DFT results

| compound | space group | case | functional | remark | result |
|---|---|---|---|---|---|
| monoclinic GeSi2N4 | P21/m | (100) slab, 13.5 Å slab | DFT-PBEsol | - | calculated energy gap 1.23 eV |
| Ca4Se3S | Pm-3m | - | DFT-r2SCAN | - | volume per atom 25.5 Å³/atom |
| orthorhombic iron nickel boride (FeNi3B2) | Fmm2 | - | PET-OMat-S (machine-learned potential) | not the ground state | lowest zone-center optical phonon frequency (negative if imaginary) 98.34 1/cm |
| rhombohedral CdMgSSe | R3m | - | MACE-MPA-0 (machine-learned potential) | - | volume per atom 26.6 Å³/atom |
| tetragonal CoNiPt2 intermetallic | I4/mmm | - | MACE-MPA-0 (machine-learned potential) | - | volume per atom 13.5 Å³/atom |
| orthorhombic Hf5CN4 | Immm | neutral vacant hafnium site (Vac_Hf) (site 2 of 3), 30-atom cell, μi = μi(pure element) | PET-MAD-S 1.6 (machine-learned potential) | - | formation energy 3.26 eV |
| monoclinic Sn2PbSiGe4 | Pm | - | DFT (LDA) | - | volume per atom 25.9 Å³/atom |
| tetragonal copper indium telluride (CuInTe2) | I-42d | (110) slab, 4.4 Å slab | DFT-PBEsol | - | electron affinity χ 3.92 eV |
| monoclinic ordered Sb2Se1.5Te1.5 | Pm | two-dimensional (2D) nanosheet, 2L | HSE06@PBE | doubtful | electron affinity χ 4.01 eV |
| NbW3Se8 | P-6m2 | neutral W vacancy (site 2 of 2), 36-atom cell, from the pure elements | DFT-r2SCAN | doubtful: it includes the strain energy of another functional's geometry | formation energy 5.03 eV |
| trigonal In3P2As | P3m1 | neutral indium on the phosphorus site (In_P) (site 2 of 2), 24-atom cell, μi = μi(pure element) | PET-OMat-S (machine-learned potential) | - | formation energy 2.11 eV |
| monoclinic Ag2Al2SeS3 | C2 | - | DFT (LDA) | - | volume per atom 20.9 Å³/atom |
| calcite CaCO3 | R-3c | neutral C vacancy, 40-atom cell, from the pure elements | MACE-MPA-0 (machine-learned potential) | - | formation energy 7.02 eV |
| orthorhombic tantalum tungsten oxide (TaWO4) | Pmmm | - | DFT-r2SCAN | - | mean density of states in a window of roughly ±0.4 eV centred on EF 0.389 states/eV per atom |
| orthorhombic platinum palladium silicide (PtPdSi2) | Pmn21 | (100) slab, 7.1 Å slab | DFT-PBEsol | - | nearest-neighbor distance averaged over all atoms 2.376 Å; separation of the film's two opposite outermost atomic planes 5.292 Å; shortest nearest-neighbor distance 2.340 Å |
| tetragonal TiRuNiAl intermetallic | P4mm | scandium replacing titanium (Sc_Ti), 25% Sc-doped | DFT-PBEsol | - | a 3.050 Å; length of lattice vector c 5.743 Å; average distance from the impurity site to the 14 nearest atoms 2.793 Å; lattice volume change on a per-atom basis 1.792 % |
| monoclinic In3AlP3Sb | Cm | - | PBEsol+D3 | - | calculated energy gap 0.00 eV |
| cubic YCu intermetallic | Pm-3m | - | DFT-r2SCAN | - | volume per atom 20.8 Å³/atom |
| tetragonal Ti2AgZn intermetallic | P4/mmm | (110) slab, 6.0 Å slab | DFT-PBE | doubtful | workfunction 4.04 eV |
| monoclinic zirconium niobium molybdenum carbide (Zr2NbMoC4) | C2/m | - | DFT-PBE | - | shortest nearest-neighbor distance 2.228 Å |
| rock-salt HfN | Fm-3m | (001) surface, 6.7 Å film | DFT-PBEsol | - | nearest-neighbor distance averaged over all atoms 2.183 Å; separation of the film's two opposite outermost atomic planes 4.674 Å; shortest nearest-neighbor distance 2.112 Å |
| tetragonal ordered Mg0.5Zn0.5F2 | P-421m | (100) slab, 9.5 Å slab | PBEsol+D3(BJ) | - | calculated min. direct gap 4.467 eV |
| ScIr3 | - | (111) film, about 9 Å thick, with Ti for the outermost Sc | DFT-r2SCAN | - | workfunction 4.89 eV |
| trigonal MoVS3Se | P3m1 | antimony replacing selenium (Sb_Se), 1 out of 4 | PBE+D3(BJ) | doubtful | total magnetic moment per cell 2.098 Bohr magnetons |